Within HSE06, orthorhombic Cd3 Cu1 in Pmm2 is found to have an enthalpy of formation of 0.02 eV atom⁻¹.
Within HSE06, orthorhombic ordered Sr0.5Ca0.5N6 in F222 is found to have an enthalpy of formation of -0.07 eV atom⁻¹.
Within N12, triclinic As3 Be2 P1 Pb1 Sn1 in P1 is found to have an enthalpy of formation of -0.04 eV atom⁻¹.
Within r²SCAN, monoclinic Cd1 H2 O2 in Cm is found to have an enthalpy of formation of -1.16 eV atom⁻¹. In experiments on Cd1 H2 O2 (P-3m1), the formation enthalpy is -560.7 kJ/mol (298.15 K, precipitated).
Within PBEsol, CuCNSe in R3m is found to have an enthalpy of formation of 0.29 eV atom⁻¹.
Within rVV10, trigonal Nb1 Pt2 S3 Se3 in P3m1 is found to have an enthalpy of formation of -0.54 eV atom⁻¹.
Within SOGGA, orthorhombic Ba1 S3 in Aea2 is found to have an enthalpy of formation of -1.09 eV atom⁻¹.
Within PBEsol, monoclinic Cl4 Cs1 In1 K2 in P2/m is found to have an enthalpy of formation of -1.68 eV atom⁻¹.
orthorhombic O5 Ta2 in Cmmm (relaxed from Cmmm) was studied in LDA, where its enthalpy of formation equals -3.19 eV atom⁻¹. As measured, O5 Ta2 (phase not stated) has a formation enthalpy of -2027 kJ/mol.
trigonal C1 N2 Ta3 Zr3 in P3m1 was studied in r2SCAN-L, where its enthalpy of formation equals -0.96 eV atom⁻¹.
Within r²SCAN, triclinic Cs1 Li2 N1 in P1 is found to have an enthalpy of formation of -0.19 eV atom⁻¹.
Within LDA, alpha-KHF2 in I4/mcm is found to have an enthalpy of formation of -2.52 eV atom⁻¹. When KHF2 (I4/mcm) is measured, the formation enthalpy is -928 kJ/mol (tetragonal).